Ta10 W1 in No. 12, (001)-oriented surface, 18.5 Å film | GGA-PBEsol | E_surf 3.02 J/m^2
Al7 As5 N2 in No. 8, Si_Al center (site 4 of 4), 1 in 14 | HSE (remark: doubtful: it includes the strain energy of another functional's geometry) | substitution energy 1.24 eV
As1 Co1 Fe1 P1 Pd2 in No. 24 | GGA-PBEsol | mean atomic volume 12.9 Å³ per atom
ordered Ba₀.₅Ca₀.₅ZnSn in No. 164, (112̄0)-oriented surface, 7.0 Å film | optPBE-vdW (remark: doubtful: it includes the strain energy of another functional's geometry) | E_surf 0.75 J/m^2
Co1 Ir3 Ru3 in No. 160 | GGA-PBEsol (remark: without LO-TO splitting) | highest phonon wavenumber at q = 0 (without LO–TO splitting) 271 cm⁻¹
Pt5S5Se3Te2 in P3m1, I substituting for Se (site 1 of 3), 1 in 9 | r²SCAN | mean density of states in a window of roughly ±0.4 eV centred on E_F 0.299 states/eV per atom
Bi1 In4 Te2 in No. 141, S_Te center, 1 in 8 | GGA-PBEsol | substitution energy -0.23 eV
Ba2N2F in C2/c, (010) surface, 6.2 Å film | r²SCAN+SOC | mean density of states in a window of roughly ±0.2 eV centred on E_F 0.572 states/eV per atom
Ag2 Mg1 Se4 Te1 in No. 74 | BLYP (remark: doubtful: it includes the strain energy of another functional's geometry) | E_form -0.23 eV/atom
Mg1 S1 Se2 Zn2 in No. 156, (112̄0)-oriented surface, 6.0 Å film | HSEsol | calculated minimum direct band gap 3.247 eV
C6 Cr1 Mo2 Nb3 in No. 12 | GGA-PBEsol | mean atomic volume 10.6 Å³ per atom
Ge1 Mg1 Yb1 in No. 62, (100)-oriented surface, 3.6 Å film | HSE | calculated E_g 0.60 eV